DFT results

Pd₂Si in Pnma, neutral palladium-on-silicon antisite, 24-atom cell, Pd-rich
functional: PBE
remark: doubtful: it includes the strain energy of another functional's geometry
formation energy: 0.59 eV